I₄Tl₂Zn (P2₁) by r2SCAN and r2SCAN+rVV10 (remark: signs depend on the cell's orientation) → linear electrooptic coefficient r22 (electronic only) 1.67 pm/V, linear electrooptic coefficient r32 (electronic only) -0.66 pm/V, linear electrooptic coefficient r43 (electronic only) -0.69 pm/V, linear electrooptic coefficient r12 (electronic only) -0.34 pm/V, linear electrooptic coefficient r61 (electronic only) -0.35 pm/V, linear electrooptic coefficient r52 (electronic only) 0.04 pm/V